Compound & System & Method & Remark & A$_{iso}$(27Al) of the atom with the highest spin population, q = +1 [MHz] \\
\hline
O vacancy in the vicinity of the a-InGa$_{3}$Zn$_{2}$O$_{8}$/a-Al$_{2}$O$_{3}$ interface & 0.4 Å deep in the a-Al$_{2}$O$_{3}$ layer measured from interface 2, bonded to 2 Al, 1 Ga and 1 In & HSE06 & one site in one model; this method missed its lab check & 278.1 \\
vacant O site near the boundary between Al$_{2}$O$_{3}$ and Al$_{0.25}$Ga$_{0.75}$N(0001) & a-Al$_{2}$O$_{3}$/Al$_{0.25}$Ga$_{0.75}$N(0001) Ga-face, interface 1, 3.6 Å into the a-Al$_{2}$O$_{3}$, site bonded to 3 Al & HSE06 & one site in one model; this method missed its lab check & 713.4 \\